At the RPBE level, adsorbed H2O on clean NiAl(110) (associative (non-dissociative) adsorption at 1.08 nm⁻²) shows a closest bonding distance of adsorbate O to surface Al of 2.17 Å.